Simulation summary

compound	symmetry	system	observed	theory	remark	ionization potential (semilocal DFT) [eV]	electron affinity E_ea calculated with a semilocal XC functional [eV]
InCrO3 (11-20)	R3c	-	-	r2SCAN+rVV10	-	5.56	3.76
MgZn2As2 (10-11)	P-3m1	against: InP	-	r2SCAN+rVV10	-	4.16	3.67
ilmenite-type zinc metatitanate (01-12)	-	against: water	-	r2SCAN+rVV10	-	6.90	3.42
YZnAsO (100)	P4/nmm	against: water	-	r2SCAN+rVV10	-	4.09	2.48
calcium ferrite-type strontium indate (010)	-	-	-	DFT (r2SCAN)	-	5.59	2.96
MgZn3O4	Pmn21	(210) surface	-	r2SCAN+rVV10	-	6.12	4.21
ilmenite-type cadmium metastannate (11-20)	-	-	-	r2SCAN+rVV10	-	7.42	5.63
CuBeGaSe3 (130)	C2221	-	-	r2SCAN+rVV10	-	5.23	3.66
Al2Te2S (001)	Pmmn	-	-	r2SCAN+rVV10	-	5.88	3.83
wurtzite-derived Zn3WN4 (010)	-	atoms: as cut	-	r2SCAN+rVV10	-	5.13	2.16
Cu2BeGeTe4 (102)	I-4	-	-	r2SCAN+rVV10	-	5.16	4.83
Hg3ZnTe4	I-42m	(110) surface	-	r2SCAN+rVV10	-	5.05	4.91
Na3SbSe3 (100)	P213	atoms: as cut	-	r2SCAN+rVV10	-	4.81	2.48
CdCl2-type nickel dioxide (0001)	-	against: GaAs	-	r2SCAN+U	-	8.87	7.15
Cs2SiAs2 (001)	Ibam	atoms: as cut	-	r2SCAN+rVV10	-	3.80	2.43
ScGa3N4 (010)	Cm	atoms: as cut	-	r2SCAN+rVV10	-	5.48	2.90
MgZn2S3 (110)	Cmc21	against: water	-	r2SCAN+rVV10	-	6.48	3.24
cadmium diarsenide (110)	I4122	-	-	r2SCAN+D3	-	4.43	3.80
BaGeO3	P63/mmc	(10-10) surface	-	r2SCAN+rVV10	the crystal distorts in a learned potential	4.48	-0.04
rhombohedral bismuth(III) telluride (0001)	R-3m	-	Bi2Te3 (R-3m): ionisation energy = 5.3 eV (photoemission threshold), electron affinity = 5.2 eV	r2SCAN+rVV10	-	5.25	4.52
Sr3Sc2O6 (11-20)	R-3c	-	-	r2SCAN+rVV10	-	3.96	-0.08
ZnHfF6 (100)	Fm-3m	-	-	r2SCAN+rVV10	-	9.95	3.20
BaGeSi3O9 (11-20)	P-6c2	against: GaN	-	r2SCAN+rVV10	-	8.49	3.69
Ga2AlAsTe3 (010)	Cm	-	-	r2SCAN+rVV10	a learned potential puts a cut that couldn't be used 0.11 J/m² lower	5.38	4.51
YAl3N4 (010)	Cm	atoms: as cut	-	r2SCAN+rVV10	-	4.76	1.80
K2PdF5 (111)	P4/mmm	-	-	r2SCAN+rVV10	-	6.10	4.99
chalcopyrite copper gallium telluride (102)	I-42d	-	-	DFT (r2SCAN)	-	4.73	4.01
Tl2MoOF5 (110)	I4mm	-	-	r2SCAN+rVV10	from the mean of two faces 0.8 eV apart; the crystal distorts in a learned potential	5.43	3.91
lithium trisilicate (001)	Pbcm	atoms: as cut	-	r2SCAN+rVV10	-	6.34	0.41
calcium pyrovanadate (110)	C2/m	against: GaN	-	DFT (r2SCAN)	-	7.22	3.50
In4Sb2Se9	P21/m	(010) surface, atoms: as cut	-	r2SCAN+rVV10	-	5.44	4.16